First-principles data

## substitutional Al on the Si site at the Si-terminated CoSi2(111)/N-terminated WC-type TaN(0001) coincidence interface, substituting for Si 3.6 Å from the interface plane, one solute atom per 0.86 nm², matched at 7:12 surface cells, rotated by 10.9°, TaN strained by -2.2% and -2.2%
DFT (r2SCAN) results
remark: not checked against measurements; an idealized interface, with no sites tried inside the TaN; a lower structure may exist; the clean interface may be only metastable
segregation energy relative to a substitutional site in bulk CoSi2 (negative = favorable segregation): -0.34 eV

## O vacancy near the a-Al2O3/ZnO(11-20) interface, site in the amorphous Al2O3 film, 1.7 Å off interface 1, CN = 3 (Al)
HISS results
remark: one site in one model; one charge is only metastable; a nearby site is lower; a lower state of another sort isn't counted; a lower structure may be missing; the same calculation in HSE06 missed its lab check
+2/+1 CTL relative to the ZnO VBM: 4.14 eV
+2/0 CTL relative to the ZnO VBM: 3.86 eV

## gaseous (SiH3)2O, name: disiloxane
binary-encounter-Bethe (BEB) theory on G0W0 levels//ωB97X-D3(BJ) results
remark: not checked against measurements
total ionisation cross section σ_ion for 100 eV electrons: 9.47 Å²
total ionisation cross section σ_ion for 200 eV electrons: 7.34 Å²
total ionisation cross section σ_ion for 500 eV electrons: 4.22 Å²
total ionisation cross section σ_ion for 1000 eV electrons: 2.53 Å²

## Si2N2O in Cmc21, C on N's site next to N on O's site, charge -1, spin 1/2, about C1 symmetry, nucleus: Si with 1 O at 1.63 Å, 2 N at 1.73 Å and 1 C at 1.79 Å, 1.79 Å from the atom with the most spin
PBEsol on HSE06 geometries results
remark: the isotropic part lacks core polarization
²⁹Si a_iso: 26.4 MHz
axial spin-dipolar term b of the ²⁹Si A-tensor (A∥ = a_iso + 2b): -1.53 MHz

## SiH3NMe2 on the bare NiO(100) surface, molecularly adsorbed at 0.73 per nm²
r2SCAN+rVV10 results
remark: no Hubbard U
shortest N-Ni bond length between adsorbate and surface: 2.16 angstrom
shortest H-Ni bond length between adsorbate and surface: 1.74 angstrom
shortest Si-O bond length between adsorbate and surface: 1.70 angstrom
maximum adsorption-induced Si–H bond length change: 0.160 angstrom
maximum adsorption-induced Si–N bond length change: 0.074 angstrom
maximum adsorption-induced C–N bond length change: 0.021 angstrom

## amorphous In-Ga oxide (In:Ga = 2:1), Ga atom (with a share of the trapped electrons; neighbours O at 1.83, 1.88 and 1.90 Å; nearest metal In at 2.95 Å; 2.68 Å from the defect) at an O vacancy holding one H (charge -1; as H on metal; the missing O was bonded to 4 In; nearest metals In at 2.1 Å, In at 2.2 Å, In at 2.3 Å, In at 2.4 Å and Ga at 2.7 Å)
DFT (r2SCAN) results
remark: a learned potential made the glass; it may ionize in a larger cell; metals trap two of the electrons, and in HSE06 such forms are almost never as stable as charge +1
increase in s-electron count within the atomic sphere relative to the same atom without the defect: 0.08

## missing Al atom near the interface of an Al2O3 film on Al0.25Ga0.75N(0001), in Al0.25Ga0.75N, 6.0 Å from interface 1 (Al0.25Ga0.75N (0001), Ga face, against Al2O3), 4 N neighbours
TASK results
remark: one site in one model; a broken-symmetry spin state; the same calculation in HSE06 missed its lab check
defect effective U parameter centered on charge state 0: 0.86 eV

## polar orthorhombic (Pca21) Hf0.5Zr0.5O2 with La on 6.25% of the cation sites, Y on 6.25% of the cation sites and compensating vacancies on 3.12% of the O sites, stress-free, one quasi-random Hf14Zr14La2Y2O62 cell
DFT-PBEsol results
mean static relative permittivity at constant strain: 25.7
εa at fixed strain (static, long axis): 22.5
low-frequency dielectric constant along [010], clamped cell: 26.8
ε33^S (static, polar axis c): 27.8

## a-HfO2/a-InGaZnO4 stack, O atom (bonded to 1 Sn at 2.07 Å and 3 In at 2.11 to 2.35 Å; bonded to the added Sn; 3.3 Å into the amorphous InGaZnO4 from the interface) at Sn on Ga's site (charge +1; 3.3 Å into the amorphous InGaZnO4 from the interface) in a stack
HSE06 ΔSCF results
remark: atoms' shifts narrowly missed their lab check; one small model of the interface; includes a wider rearrangement of the stack
defect-induced shift in the O 1s binding energy of the same atom: 0.40 eV

## monoclinic HfO2 in P2_1/c, No. 14, lanthanum–carbon complex (La_Hf–C_O), charge -2, spin 1/2, on the O site with 4 Hf at a mean 2.20 Å, about C1 symmetry, nucleus: O with 2 Hf at 1.97 to 2.05 Å and 1 La at 2.27 Å, 4.43 Å from the atom with the most spin
PBEsol on HSE06 geometries results
isotropic ¹⁷O HFCC: -10.2 MHz
A_dip(¹⁷O) (A∥ = A_iso + 2A_dip): -2.82 MHz
eQV_zz/h at the ¹⁷O nucleus: 1.44 MHz
Voronoi spin population of the atom: 0.018 electrons

## initially bare α-quartz SiO2(0001), closed by siloxane bridges, after replacing 3.5 O per nm² by S, reaction O(surface) + H2S(g) → S(surface) + H2O(g), surface area of 1.44 nm² per cell
rev-vdW-DF2//r2SCAN+rVV10 results
remark: not checked against measurements
cumulative average reaction energy up to this coverage, starting from zero: 1.21 eV
incremental reaction energy, averaged from 2.8 per nm² up to this coverage: 0.97 eV

## a-In–Ga–Zn–O with cation ratio In:Ga:Zn = 1:3:6, Ga atom (bonded to 4 O; 3.07 Å from the defect) (the higher in coupling of 2 such) at an O vacancy (charge +2; the missing O was bonded to 1 Ga and 2 Zn; nearest metals Zn at 2.3 Å, Zn at 2.4 Å, Zn at 2.9 Å, Ga at 3.0 Å and Ga at 3.1 Å)
DFT (r2SCAN) results
remark: such values missed their lab check; a learned potential made the glass; includes a lasting rearrangement of the glass
⁷¹Ga quadrupole coupling C_Q (eQV_zz/h): 17.9 MHz
asymmetry ηQ of the quadrupole coupling tensor: 0.62